When undoped HfO2 (phase not stated) is measured, the band gap is 5.8 eV (approximate).
Q: What does DD-r2SCANH give for $\mathrm{Pb_{Hf}}$ in polar orthorhombic HfO$_{2}$ [Pca2$_{1}$] (6.25% Pb-doped)?
A: The computed largest gap near E$_{F}$ is 4.655 eV and the computed E$_{LUMO}$ − E$_{HOMO}$ is 4.655 eV.

Q: What does r2SCAN give for a (010) slab of BaVSn$_{2}$F$_{8}$ (barium vanadium tin fluoride) [P$\bar{1}$] (film thickness 5.5 Å)?
A: The net magnetic moment μ is 0.25 Bohr magnetons per atom.

Task: estimate the r2SCAN result for RhPd$_{3}$ intermetallic [I4/mmm].
Answer: net magnetic moment μ 0.63 Bohr magnetons per atom

Q: What does r2SCAN give for BaNi$_{3}$ intermetallic [P6$_{3}$/mmc]?
A: The average DOS within approximately ±0.4 eV of the Fermi level is 1.030 states/eV per atom.

Task: estimate the SG4 result for the (0001) surface of Ag3Cu [P63/mmc] (9.1 Å film).
Answer: average DOS within approximately ±0.2 eV of the Fermi level 0.222 states/eV per atom

Task: estimate the vdW-DF2 result for Pb substituting for Ge in SrMgIrGe2 [I-4m2] (1 in 10) (remark: doubtful: it includes the strain energy of another functional's geometry).
Answer: ΔE$_{sub}$ 0.96 eV

Q: What does r2SCAN+SOC give for a (100) slab of TiTa$_{2}$Ge$_{2}$ (titanium tantalum germanide) [P4/mbm] (film thickness 6.7 Å)?
A: The work function is 4.33 eV.

Task: estimate the optB86b-vdW result for Sn$_{3}$Te$_{4}$ (tin telluride) [R$\bar{3}$m].
Answer: average DOS within approximately ±0.4 eV of the Fermi level 0.510 states/eV per atom

Q: What does PBEsol give for the (100) surface of SrCuRhSb2 [P4/nmm] (6.8 Å film)?
A: The average DOS within approximately ±0.2 eV of the Fermi level is 0.532 states/eV per atom.

Task: estimate the PBEsol+DMFT result for Rb2P2MnS6 [P21/c].
Answer: max. long-lived d moment (PM state) 4.805 Bohr magnetons and max. instantaneous d moment 4.825 Bohr magnetons

Task: estimate the r2SCAN result for Lu4Te3S2O2 [C2] (remark: doubtful: the k-mesh, or the interpolation on it, may be too coarse).
Answer: 50th-percentile optical transition energy 4.329 eV

Q: What does r2SCAN give for neutral $\mathrm{V_{Fe}}$ in Fe$_{3}$Sn$_{7}$ intermetallic [Im$\bar{3}$m] (40 atoms per supercell)?
A: The average displacement of first-nearest-neighbor atoms away from the defect site is 0.083 Å and the greatest distance moved by any host atom is 0.206 Å.

Q: What does r2SCAN give for $\mathrm{Mg_{Ti}}$ in TiRhCo$_{4}$ intermetallic [F$\bar{4}$3m] (site fraction 1/4) (remark: doubtful)?
A: The average DOS within approximately ±0.4 eV of the Fermi level is 0.888 states/eV per atom, the spin polarization P close to the Fermi level is -59.11 %, the net μ$_{spin}$ per cell is 28.21 Bohr magnetons and the highest spin moment of any atom is 1.912 Bohr magnetons.

Task: estimate the rVV10 result for a free-standing 2D crystal of Ca$_{2}$PbBr$_{6}$ (calcium lead bromide) [C2/m] (2 monolayers).
Answer: hole conductivity effective mass (directional harmonic mean) 2.517 m₀

Q: What does r2SCAN+rVV10 give for a (110) slab of Ti$_{2}$NbIn intermetallic [Fm$\bar{3}$m] (film thickness 9.2 Å)?
A: The surface energy γ is 2.10 J m⁻².

Q: What does r2SCAN give for Ni substituting for Ru in Ru3Ir [P63/mmc] (1 in 18)?
A: The average DOS within approximately ±0.4 eV of the Fermi level is 0.867 states/eV per atom.

Task: estimate the r2SCAN+SOC result for neutral $\mathrm{V_{Pt}}$ in PtPd$_{3}$In$_{4}$ intermetallic [R3] (vs. pure elements, 32 atoms/cell).
Answer: formation enthalpy 1.22 eV

Q: What does r2SCAN give for Mg2Hf2SbAs [Cmcm]?
A: The ΔE$_{f}$ is -0.54 eV atom⁻¹.

Task: estimate the optB88-vdW result for neutral $\mathrm{V_{Ge}}$ (site 3 of 3) in ordered Si$_{0.5}$Ge$_{0.5}$ [C2] (Ge-rich limit, 30-atom supercell) (remark: doubtful: it includes the strain energy of another functional's geometry).
Answer: formation enthalpy 2.79 eV

Measurements on Rb2ZrCl6 (Fm-3m) find a = 10.2 Å (K2PtCl6 type (J1_1)) and a density of 2.94 g/cm³ (298 K).
Task: estimate the HSE06 result for vacancy-ordered double perovskite Rb2ZrCl6 [Fm-3m].
Answer: lattice constant a 10.38 Å, calculated density 2.820 g/cm^3, average nearest-neighbor distance ⟨d$_{NN}$⟩ 2.734 Å and smallest interatomic separation 2.466 Å

Q: What does r2SCAN give for RuTlF6 [R-3m]?
A: The hole conductivity effective mass (directional harmonic mean) is 2.114 m₀ and the highest spin moment of any atom is 1.830 Bohr magnetons.

Q: What does r2SCAN give for a free-standing 2D crystal of ordered PtSe$_{1.5}$Te$_{0.5}$ [P2/m] (2 monolayers)?
A: The work function is 4.98 eV.

Q: What does PET-OMat-S (machine-learned potential) give for Cu2Co2Al7 [C2/m]?
A: The ΔE$_{f}$ is -0.28 eV atom⁻¹.

Q: What does PET-OMAD-S (machine-learned potential) give for $\mathrm{Sb_{Pt}}$ (site 2 of 3) in PtS (platinum sulfide) [P4$_{2}$/m] (site fraction 1/16)?
A: The ΔE$_{sub}$ is 0.93 eV.

Q: What does SCAN give for BC$_{2}$V$_{6}$ [R$\bar{3}$]?
A: The average DOS within approximately ±0.4 eV of the Fermi level is 0.672 states/eV per atom.

Q: What does PBEsol+U give for Sc$_{2}$VAlO$_{6}$ (scandium vanadium aluminum oxide) [R3]?
A: The highest spin moment of any atom is 1.478 Bohr magnetons.

Task: estimate the PBEsol result for a neutral Fe vacancy in Fe3CuSb12 [R-3] (32-atom cell).
Answer: average DOS within approximately ±0.4 eV of the Fermi level 0.581 states/eV per atom and highest spin moment of any atom 0.000 Bohr magnetons

When undoped GaP0.5As0.5 (alloy, F-43m) is measured, the band gap is 2.05 eV.
Q: What does HSE06 give for $\mathrm{Se_{P}}$ (site 2 of 4) in ordered GaP$_{0.5}$As$_{0.5}$ [Pm] (25% Se-doped)?
A: The computed largest gap near E$_{F}$ is 0.898 eV and the computed E$_{LUMO}$ − E$_{HOMO}$ is 0.000 eV.

Q: What does r2SCAN give for TaWRu$_{2}$Co$_{4}$ intermetallic [P4mm]?
A: The average volume per atom is 12.5 Å³ per atom.

Q: What does PBEsol give for $\mathrm{Sr_{Ti}}$ in alpha-Ti [P6$_{3}$/mmc] (2.08% Sr-doped)?
A: The average DOS within approximately ±0.4 eV of the Fermi level is 1.287 states/eV per atom.

Task: estimate the HSE06 result for $\mathrm{Zn_{Pd}}$ in PdCu$_{2}$Sn$_{2}$ intermetallic [P$\bar{6}$m2] (site fraction 1/6) (remark: doubtful: it includes the strain energy of another functional's geometry).
Answer: ΔE$_{sub}$ 2.18 eV

Q: What does HSE06 give for $\mathrm{Nb_{Ti}}$ in anti-rutile Ti$_{2}$N (site fraction 1/16)?
A: The ΔE$_{sub}$ is 0.64 eV.